Computed values

tetragonal SrTiO3 (I4/mcm), Pd on Ti's site, charge -2, spin 1, about Ci symmetry, nucleus: Ti with 6 O at 1.80 to 2.02 Å, 3.89 Å from the atom with the most spin, mean of 2 alike; HSE06 (remark: hardly checked against measurements for such a metal; much of the isotropic part may be the PAW potential's error; some of the distortion may be the host's own; the orbital term is left out, and may be large); principal value of A(⁴⁷Ti) with the smallest magnitude -2.65 MHz; ⁴⁷Ti hyperfine matrix eigenvalue with the second-largest absolute value -2.76 MHz; ⁴⁷Ti hyperfine matrix eigenvalue with the largest absolute value -4.53 MHz; core-polarization contribution to the ⁴⁷Ti isotropic hyperfine coupling 0.84 MHz
monoclinic hafnium(IV) oxide (P21/c), complex formed by substitutional tungsten on the hafnium site and substitutional barium on the hafnium site, charge -1, spin 1/2, about C1 symmetry, nucleus: Hf with 7 O at 2.04 to 2.30 Å, 3.4 Å from the atom with the most spin; HSE06; atomic spin population (Voronoi partitioning) 0.005 electrons; PAW-sphere s spin population of the atom 0.001 electrons; net p-electron spin within the atom's projector augmented-wave sphere 0.001 electrons; d contribution to the site's PAW-sphere spin magnetisation 0.004 electrons
bare ZnO(10-10) in the wurtzite structure, ordered monolayer of the carboxylic acid C3H6O2 (R-COOH → RCOO* + H*, R = ethyl, H* on a surface anion), coverage 3.98 molecules nm⁻², 2 per surface cell; r2SCAN+rVV10 on rev-vdW-DF2 geometries (remark: not checked against measurements); SAM formation energy per molecule vs the unfunctionalized surface and gas-phase precursor (negative if exothermic) -2.38 eV
monoclinic gallium sesquioxide, substitutional iridium on the gallium site, oct. Ga site, uncharged, direction-averaged; HSE06 (partly with r2SCAN force constants) + T-matrix and Boltzmann transport (remark: the same calculation in r2SCAN missed its lab check); number density of defects degrading the 300 K lattice thermal conductivity by 10% 1.2e+20 cm^-3
wurtzite aluminium nitride (P63mc), substitutional boron on the nitrogen site, q = +4, B displaced from the lattice site on relaxation, similar to a vacancy–interstitial complex; PBEsol (partly with r2SCAN force constants) + T-matrix (remark: not checked against measurements; the defect's scattering is probably a little low; a charged defect's resonance can depend on the cell's size); lowest resonance frequency of phonon scattering from scattering phase shifts, sharp and broad resonances alike 4.4 THz
polar o-Hf0.5Zr0.5O2 with 12.5% of the cations replaced by Ce, in-plane cell vectors of the polar phase's (001) plane scaled by -2% biaxial strain, own orientation of lowest energy, one special quasi-random Hf14Zr14Ce4O64 cell; r2SCAN+rVV10; mean q_B(Ce) 2.41 e; mean q_B(Hf) 2.73 e; mean q_B(Zr) 2.69 e; mean q_B(O) -1.33 e
Ru(0001)-(2×2) with 0.25 ML of O in hcp sites, C atom (bonded to 3 H and N; C-N 1.47 Å; one of 3 alike) of intact adsorbed SiH2(NMe2)2, coverage 0.99 × 10¹⁴ cm⁻²; RPBE ΔSCF on r2SCAN+rVV10 geometries (remark: not checked against measurements; at best metastable, as a reacted form is lower; a bond of the surface opens); core-level C 1s binding-energy shift (relative to C bonded to 3 H and N in gaseous SiH2(NMe2)2, after adding the adsorbate-free surface's work function) -1.36 eV
SiHI2 adsorbed on Si-terminated TaSi2(10-12) precovered with 7.9 CH3O per nm², 1.53 nm² cell; RPBE//rev-vdW-DF2 (remark: the same calculation in rev-vdW-DF2 missed its lab check on clean surfaces; the surface itself rearranges; the layer rearranges into a lower form than its reference; the search may have missed a lower arrangement of the layer; may include a further rebuilding of the surface); E_f [HI(g)/SiH4(g)/H2(g) reference] 0.55 eV
reaction dmap* → CH3N(CH3)CH2C(CH3)O* + H* on Al-terminated Ni2Al3(10-11), dmap: 1-dimethylamino-2-propoxide; rev-vdW-DF2 (remark: the barrier may be too low, as DFT didn't follow the whole path); C–H distance in the transition state, breaking bond 1.99 angstrom; imaginary frequency of the transition state (magnitude, rigid slab) 316 cm⁻¹; net adsorbate charge at the transition state from Bader analysis -1.28 e; zero-point energy contribution to the forward activation barrier -0.22 eV
the reaction HCOOH* → HCOO* + H* on Ir(111) precovered with 2.5 Me-amd per nm², 1.61 nm² cell, Me-amd: N,N'-dimethylacetamidinate; harmonic transition-state theory on RPBE//rev-vdW-DF2 (remark: the barrier may be too high, as the path starts above the reactants' lowest state); log10 of the forward rate constant in s⁻¹ at 200 °C 3.7; log10 of the forward rate constant in s⁻¹ at 300 °C 5.0; log10 of the forward rate constant in s⁻¹ at 400 °C 6.0; log10 k_b (s⁻¹ per site, unit coverages) at 300 °C 7.3
amorphous InGaZnO4 with 6.9 OH per nm², N atom (in C12H33N4Zr; bonded to H, 2 C and Zr) of reacted Zr(NEtMe)4 (turned into C12H33N4Zr (with H from the slab, on Ga and O)), coverage 0.43 per nm²; r2SCAN+rVV10 (remark: one small patch, and a learned potential made the glass; the surface is metastable, as it has a lower form; other products may be lower); d(N–H) 1.02 angstrom; shortest N–C bond length 1.47 angstrom; N-C bond length (max) 1.48 angstrom; d(N–Zr) 2.44 angstrom; z coordinate relative to the highest non-hydrogen atom of the slab without adsorbate 1.1 angstrom
TaC (Fm-3m), He trapped at a vacancy of C, He next to 3 Ta and 3 C; r2SCAN+rVV10 on rescaled r2SCAN geometries (remark: not checked against measurements); E_b of interstitial He to the vacancy (no ZPE, E_b > 0 for attraction) 2.04 eV; vacancy trap binding energy for the helium interstitial (attraction positive, r2SCAN ZPVE included) 2.10 eV
elemental silicon (Fd-3m), Ag interstitial at the perfect screw dislocation, Burgers vector 1/2⟨110⟩, line along ⟨110⟩, core structure: glide set, reconstructed with a double period, one defect per 15.4 Å of line; r²SCAN; shortest interatomic distance to Ag at the core in charge state +1 2.49 angstrom; q_Löwdin(Ag) at the dislocation core, defect charge q = +1 0.72 e; core-centre distance of the minimum-energy site, charge +1 0.8 angstrom; Voronoi excess volume, before segregation, of its most favourable core site at charge +1 4.7 %
clean (110)-oriented InSb surface, neutral C atom on Sb's site, A = 1.80 nm² per surface cell; r2SCAN+rVV10; average bond length between C in the outermost atomic layer and its host neighbors 2.19 angstrom; mean C–host bond distance with C in the 2nd atomic layer 2.24 angstrom; average carbon–host bond length (carbon in the third atomic layer) 2.25 angstrom; mean C-host bond length, fourth atomic layer 2.24 angstrom; mean C-host bond distance (C in the 6th atomic layer) 2.25 angstrom
a-In-Zn-O (cation ratio In:Zn = 2:1), O atom (bonded to 3 In at 2.10 to 2.15 Å), sample 5, generated by quenching, no defect introduced; r2SCAN with semicore states (remark: such values missed their lab check; a learned potential made the glass); electric quadrupole coupling constant C_Q of the O-17 nucleus 3.25 MHz
dititanium nitride (P42/mnm), substitutional rhenium on the titanium site; PBEsol on r2SCAN geometries (remark: not checked against measurements); dissolution energy of Re with elemental bulk Re and Ti as reference states 1.74 eV